First-principles data

NiCu2Sn4 (R-3m), (10-11) face, thickness t = 10.8 Å / DFT-PBEsol / density of electronic states g(E) within roughly 0.2 eV on either side of the Fermi level 0.423 states/eV per atom